TbRu3B2 (P6/mmm), O substituting for B, 8.33% O by PBEsol+DMFT -> largest lasting moment of a d shell in the paramagnet 0.135 μB, largest instantaneous moment of a d shell 1.526 μB
Ca4 Mg1 (P-421c) by GGA-PBEsol -> volume 38 Å³/atom
CaCo2BP (I4mm), Mn substituting for Co, 1 in 10 by SevenNet-0 (machine-learned potential) -> substitution energy 0.2 eV
Br1 O2 Sr1 Tl1 (P21/m), (010) surface, 8.7 Å film by PET-OMat-S (machine-learned potential) -> surface energy 0.3 J/m2
Al2 Ga2 N1 P3 (Cm), (010) surface, 7.3 Å film by HISS -> ionization energy 6.3 eV
C1 Hf1 N2 Nb3 (C2) by HSE03 -> density of states within about 0.4 eV of the Fermi level 0.338 states/eV per atom
S1 Te2 Zn3 (Cc) by GGA-PBEsol -> energy of formation -0.5 eV/atom
B8 aluminum arsenide, S at the As position (SAs), 8.33% S by r²SCAN -> density of states within about 0.4 eV of the Fermi level 0.103 states/eV per atom
Cs4OBr2 (I4/mmm) by vdW-DF3-opt1 (remark: doubtful) -> hole mass (harmonic mean over directions) 1.041 m_e
ordered Ga0.75Al0.25P0.5As0.5 (Amm2), neutral P vacancy (VP) (next to 4 Ga), 32-atom cell, from the pure elements by r²SCAN -> defect formation energy 3.9 eV
H4 I1 P1 (P4/nmm), two-dimensional crystal, 3 layers by TASK -> ionization energy 7.1 eV
Ge2 Si4 Sn1 (R3m) by r²SCAN -> lattice constant a 4.007 Å, lattice constant c 68.83 Å
I3 In2 Na1 (Immm), (001) surface, 14.3 Å film by r²SCAN -> surface energy 0.1 J/m2
ordered Zr0.5Ti0.5Pd, slab model of the (110) surface, about 13 Å thick (on the ordered crystal's own axes), with Ni for the outermost Pd by r²SCAN -> theoretical band gap 0.0 eV
Ga2 In1 P3 (P2), neutral P vacancy (VP) (next to 3 Ga and 1 In), 24-atom cell by HSE (remark: doubtful: a missing or small moment may come from starting with too little spin, or none) -> theoretical gap between filled and empty levels 0.000 eV, net spin moment of the cell 0.000 μB, largest spin moment on one atom 0.000 μB
ordered Mg0.125Zn0.875S0.875Te0.125 (P1), neutral S vacancy (VS) (site 5 of 7), 32-atom cell by r2SCAN-L -> theoretical widest gap near the Fermi level 1.674 eV, theoretical gap between filled and empty levels 1.674 eV
La2BiO2 (I4/mmm), N substituting for O, 1 in 10 by AM05 -> density of states within about 0.4 eV of the Fermi level 0.176 states/eV per atom
Ag1 Hf1 Zn1 (P4/nmm), (001) surface, 10.7 Å film by MS0 -> density of states within about 0.2 eV of the Fermi level 1.132 states/eV per atom
Co7 Mn3 (P4/mmm), (101) surface, 4.8 Å film by HSE (remark: not the ground state) -> theoretical band gap 0.0 eV
Ni1 Si4 Ti2 Zr1 (Pm), W at the Ti position (WTi) (4-fold site), 12.5% W by r²SCAN -> lattice constant a 5.094 Å, lattice constant b 3.677 Å, lattice constant c 6.319 Å, mean distance from the doped site to its 4 nearest neighbours 2.562 Å, change in volume per atom -0.517 %
Ag3 Al3 Co2 (Cm), (010) surface, 5.7 Å film by GGA-PBEsol -> density of states within about 0.2 eV of the Fermi level 0.646 states/eV per atom, spin polarisation near the Fermi level -24.62 %, largest spin moment on one atom 1.194 μB
Mg1 Pd4 Sb3 Sr2 (P-4m2), Bi at the Sb position (BiSb) (5-fold site), 16.7% Bi by EV93 -> density of states within about 0.4 eV of the Fermi level 0.436 states/eV per atom
Fe2 Mo1 V1 (P4/mmm) by PBEsol+DMFT -> theoretical band gap 0.0 eV
Ag2 Ru1 V1 (P4/nmm), (101) surface, 8.6 Å film by SCAN+rVV10 (remark: doubtful: it includes the strain energy of another functional's geometry) -> surface energy 2.2 J/m2